Simulation summary

amorphous SiO2 with 4.1 OH per nm², etch step (*O)3Si(OH) + HCOOH(g) → (*O)2Si(OCHO)(OH) + *OH (HCOOH breaking the Si-O back bond), at the Si that starts bonded to O at 1.59, O at 1.62, O at 1.64 and O at 1.65 Å, whose 1.62 Å bond breaks, 1.45 nm² cell by r2SCAN+rVV10 (remark: one patch of a glass that a learned potential made; one site of one small amorphous model; the surface is metastable, as it has a lower form) => interatomic distance between the newly bonded Si and O atoms in the product 1.66 Å, interatomic distance between the newly bonded O and H atoms in the product 0.96 Å